Computed values

6H-SiC [P63mc], +3.6% shear strain between [11-20] and [1-100]
functional: LDA
remark: doubtful: the result may have an error that comes from the set-up or the analysis
mean electron mass: 0.42 electron masses
lab value: unstrained SiC (6H, P63mc): electron mass = 0.69 m_e

NaTaO3 [Pnma], at 3 GPa
functional: r²SCAN
mean electron mass: 1.44 electron masses